First-principles data

r2SCAN-D4//ωB97X-D3(BJ) gives the gas-phase abstraction Cu(iPr-amd) + H → Cu(CH3CH(CH2)NC(CH3)NCH(CH3)CH3) + H2 (iPr-amd: N,N'-diisopropylacetamidinate) (remark: the same calculation in ωB97M-V missed its lab check on transition metals' reaction enthalpies) a reaction enthalpy at 298 K of -85.1 kJ/mol.

ωB97M(2)//PBE0-D3(BJ) gives the gas-phase reaction Hf(nPr)Cl3 → HfHCl3 + propene (remark: not checked against measurements) a reaction enthalpy at 298 K of 131.4 kJ/mol.

PW6B95-D3(BJ)//ωB97X-D3(BJ) predicts that the gas-phase protolysis Ir(MeCp)(cod) + HI → Ir(cod)I + MeCpH (MeCpH: 1-methylcyclopentadiene, cod: 1,5-cyclooctadiene) (remark: the same calculation in ωB97M-V missed its lab check on transition metals' reaction enthalpies) has a reaction enthalpy at 298 K of 75.6 kJ/mol.

r2SCAN-D4//PBE0-D3(BJ) predicts that the gas-phase reaction Zn(dmap)2 + H2O → Zn(OH)(dmap) + Hdmap (dmap: 1-dimethylamino-2-propoxo) (remark: not checked against measurements) has a reaction enthalpy at 298 K of 48.5 kJ/mol.

rev-vdW-DF2//PBE0-D3(BJ) gives the gas-phase reaction SiH2F2 → SiHF2 + H (remark: not checked against measurements) a reaction enthalpy at 298 K of 386.6 kJ/mol.

r2SCAN-D4//ωB97X-D3(BJ) predicts that the gas-phase insertion pathway from TiI4 + SiF2 to Ti(SiF2I)I3 (remark: the same calculation in ωB97M-V missed its lab check on transition metals' reaction enthalpies; the bond is only partly broken in the product) has a reaction enthalpy at 298 K of -57.5 kJ/mol.

ωB97M-V//PBE0-D3(BJ) predicts that the gas-phase reaction WO(OtBu)4 → WO(OH)(OtBu)3 + Me2C=CH2 (remark: not checked against measurements) has a reaction enthalpy at 298 K of 68.1 kJ/mol, a Gibbs energy of reaction at 298 K and 1 bar of 7 kJ/mol, a Gibbs energy of reaction at 500 K and 1 bar of -35 kJ/mol and a Gibbs energy of reaction at 700 K and 1 bar of -77 kJ/mol.

ωB97M-V//ωB97X-D3(BJ) gives the gas-phase reaction SiCl(CH3)3 + Si(OH)(OSiH3)3 → Si(OH)(CH3)3 + SiCl(OSiH3)3 (second reactant: a molecular model of a lone silanol; surface modeled: silica) (remark: not checked against measurements) a reaction enthalpy at 298 K of 23.2 kJ/mol, a Gibbs energy of reaction at 100 °C and 1 bar of 18.4 kJ/mol, a Gibbs energy of reaction at 200 °C and 1 bar of 17.3 kJ/mol, a Gibbs energy of reaction at 300 °C and 1 bar of 16.3 kJ/mol and a Gibbs energy of reaction at 400 °C and 1 bar of 15.4 kJ/mol.

r2SCAN-D4//PBE0-D3(BJ) gives the gas-phase reaction AlH2(dmap) → AlH(CH3N(CH3)CH2CH(CH2)O) + H2 (dmap: 1-dimethylamino-2-propoxide) (remark: not checked against measurements) a reaction enthalpy at 298 K of 130.7 kJ/mol.

r2SCAN-D4//ωB97X-D3(BJ) gives the homogeneous gas reaction in which RhH(CO)3 oxidatively adds HCl to afford RhH2Cl(CO)3 (remark: the same calculation in ωB97M-V missed its lab check on transition metals' reaction enthalpies) a reaction enthalpy at 298 K of -37.8 kJ/mol.

PBE0-D3(BJ) gives the gas-phase reaction Al(hfac)3 + H2O → Al(OH)(hfac)2 + Hhfac (hfac: hexafluoroacetylacetonato) (remark: not checked against measurements) a reaction enthalpy at 298 K of 101.7 kJ/mol and a reaction entropy at 298 K and 1 bar of 77 J/(mol K).

ωB97M-V//PBE0-D3(BJ) predicts that the gas-phase reaction MoO2F2 + H2 → MoO2HF + HF (remark: not checked against measurements) has a reaction enthalpy at 298 K of 113.9 kJ/mol, a Gibbs energy of reaction at 298 K and 1 bar of 105 kJ/mol, a Gibbs energy of reaction at 500 K and 1 bar of 99 kJ/mol and a Gibbs energy of reaction at 700 K and 1 bar of 94 kJ/mol.

r2SCAN-D4//ωB97X-D3(BJ) predicts that the gas-phase reaction MoO2Br2 + Si(CH3)(OSiH3)3 → MoO(OSi(OSiH3)3)(CH3)Br2 (second reactant: a molecular model of a methyl; surface modeled: a low-k organosilicate) (remark: not checked against measurements) has a reaction enthalpy at 298 K of -24.6 kJ/mol.

ωB97M(2)//PBE0-D3(BJ) predicts that the gas-phase reaction ZrBr3 → ZrBr2 + Br (remark: not checked against measurements; a ground state's spin is unsure) has a reaction enthalpy at 298 K of 443.4 kJ/mol.

PW6B95-D3(BJ)//ωB97X-D3(BJ) gives the gas-phase abstraction Al(C2H5)3 + CH3 → Al(CH3CH)(C2H5)2 + CH4 a reaction enthalpy at 298 K of -57.8 kJ/mol.

ωB97M(2)//PBE0-D3(BJ) predicts that the gas-phase reaction Pt(CH3)3Cp → Pt(cyclo[CCHCHCHCH])(CH3)2 + CH4 (remark: not checked against measurements) has a reaction enthalpy at 298 K of 193.7 kJ/mol.

CCSD(T)//ωB97X-D3(BJ) gives the gas-phase ligand exchange InF3 + SiH2Cl2 → InClF2 + SiH2ClF (remark: not checked against measurements) a reaction enthalpy at 298 K of -109.2 kJ/mol.

CCSD(T)//PBE0-D3(BJ) gives the gas-phase reaction AlEt3 + HF → AlEt2F + C2H6 a reaction enthalpy at 298 K of -205.1 kJ/mol.

r2SCAN-D4//PBE0-D3(BJ) predicts that the gas-phase reaction SiH3(iPr) → SiH2 + C3H8 has a reaction enthalpy at 298 K of 235.5 kJ/mol.

RPBE//PBE0-D3(BJ) predicts that the gas-phase reaction Rh(EtCp)(chd) → Rh(cyclo[CH2CHCHCHCHCH]) + EtCpH (EtCpH: 1-ethylcyclopentadiene, chd: 1,3-cyclohexadiene) (remark: not checked against measurements; a ground state's spin is unsure) has a reaction enthalpy at 298 K of 264.5 kJ/mol.

CCSD(T)//PBE0-D3(BJ) gives the gas-phase reaction Ge(OEt)4 + NH3 → Ge(NH2)(OEt)3 + EtOH (remark: not checked against measurements) a reaction enthalpy at 298 K of 28.8 kJ/mol.

ωB97M(2)//PBE0-D3(BJ) predicts that the gas-phase reaction La(iPr-fmd)3 + HF → LaF(iPr-fmd)2 + HiPr-fmd (iPr-fmd: N,N'-diisopropylformamidinato) (remark: not checked against measurements) has a reaction enthalpy at 298 K of -32.7 kJ/mol.

r2SCAN-D4//ωB97X-D3(BJ) gives the gas-phase reaction MoCl5 + SiH(OSiH3)3 → MoHCl4 + SiCl(OSiH3)3 (second reactant: a molecular model of a hydride; surface modeled: silica) (remark: not checked against measurements) a reaction enthalpy at 298 K of -38.0 kJ/mol.

rev-vdW-DF2//PBE0-D3(BJ) gives the gas-phase reaction Ru(MeCp)2 → Ru(cyclo[C(CH2)CHCHCHCH])(MeCp) + H (remark: not checked against measurements) a reaction enthalpy at 298 K of 371.9 kJ/mol.